| compound | space group | case | method | result |
|---|---|---|---|---|
| Sc2PdAu | P4/mmm | (110) surface plane, 4.7 Å thin film | r²SCAN | work function 3.53 eV |
| Ru4Ir5 | I4/mmm | - | GGA-PBEsol | bulk modulus 371 GPa |